DFT results

O vacancy near the Si(001)/SiO$_{2}$ boundary (model no. 2), 1.4 Å into the Si from interface 1, total charge 0, reaction: Si-Si + H2S → Si-SH + H-Si; HISS + transition-state theory with a kT/h prefactor (remark: one path at one site in one model; may include a change elsewhere in the stack; not checked against measurements); base-10 logarithm of the zero-point-corrected forward rate in s⁻¹ at 125 °C -2.7; base-10 logarithm of the zero-point-corrected forward rate in s⁻¹ at 400 °C 3.9; log10 of the ZPE-corrected reverse rate constant in s⁻¹ at 125 °C -10.7; log10 of the ZPE-corrected reverse rate constant in s⁻¹ at 400 °C -0.8
an O vacancy near the interface of SiO2 on Si0.75Ge0.25(001) strained to Si, 2.0 Å into the amorphous SiO2 from interface 1, total charge 0, reaction: Si-Si + NH3 → Si-NH2 + H-Si; r2SCAN+rVV10 + transition-state theory with a kT/h prefactor (remark: one path at one site in one model; an end point may not be fully relaxed; may include a change elsewhere in the stack; more than one step, with one saddle converged; not checked against measurements); base-10 logarithm of the zero-point-corrected forward rate in s⁻¹ at 125 °C 2.2; base-10 logarithm of the zero-point-corrected forward rate in s⁻¹ at 400 °C 6.8
a Ge dangling bond (backed by two Ge and one O) near the interface of GeO2 on Ge(001), 0.9 Å into the Ge from interface 1, total charge -1, reaction: Ge-H → H in one of that atom's back bonds; HISS + transition-state theory with a kT/h prefactor (remark: one path at one site in one model; a carrier stays in the bands, so the reacting atoms have another charge; not checked against measurements); base-10 logarithm of the zero-point-corrected forward rate in s⁻¹ at 125 °C -7.2; base-10 logarithm of the zero-point-corrected forward rate in s⁻¹ at 400 °C 1.3; log10 of the ZPE-corrected reverse rate constant in s⁻¹ at 125 °C 4.3; log10 of the ZPE-corrected reverse rate constant in s⁻¹ at 400 °C 8.0